Computed values

compound; space group; system; functional; remark; result
CrNi2Rh; P4/mmm; -; LDA; -; "DOS near EF (about ±0.4 eV) 1.296 states/eV per atom; spin polarisation of the electronic states near the Fermi level 51.72 %; highest spin moment of any atom 1.824 Bohr magnetons"
Sc2IrO6; P42/mnm; Sr substituting for Sc, 1 in 8; vdW-DF-cx; -; DOS near EF (about ±0.4 eV) 0.606 states/eV per atom
Mg4ZrNb3N8; R-3m; neutral N vacancy (next to 3 Mg, 2 Nb and 1 Zr), supercell of 32 atoms; HSE06; -; DOS near EF (about ±0.4 eV) 0.216 states/eV per atom
Au3Mg4; Fmmm; -; r2SCAN+SOC; -; DOS near EF (about ±0.4 eV) 0.303 states/eV per atom
Co8Ge5Si3; R3; Pd substituting for Co (site 4 of 4), 1 in 16; MGGAC; -; DOS near EF (about ±0.4 eV) 0.363 states/eV per atom
BaSr3Si6; Amm2; -; GGA-PBEsol; -; DOS near EF (about ±0.4 eV) 0.469 states/eV per atom
SnGe4Si9; R3m; -; HSE06; -; DOS near EF (about ±0.4 eV) 0.044 states/eV per atom
Pd5Al3; Pbam; Sn substituting for Al (8-fold site), 1 in 12; r2SCAN+SOC; -; DOS near EF (about ±0.4 eV) 0.337 states/eV per atom
Sc6IrAg5; C2/m; neutral Ir-on-Ag antisite (site 2 of 3), 36-atom cell; LDA; -; DOS near EF (about ±0.4 eV) 0.809 states/eV per atom
LaPtPdIn; R3m; -; HISS; -; DOS near EF (about ±0.4 eV) 0.409 states/eV per atom
Y10Ga3As3; P-62m; neutral Ga-on-Y antisite (8-fold site), 32-atom cell; HSE06; -; DOS near EF (about ±0.4 eV) 0.431 states/eV per atom
CuAl4; I4/mmm; neutral antisite Al on the Cu sublattice, supercell of 25 atoms; r²SCAN; doubtful: the k-mesh, or the interpolation on it, may be too coarse; DOS near EF (about ±0.4 eV) 0.315 states/eV per atom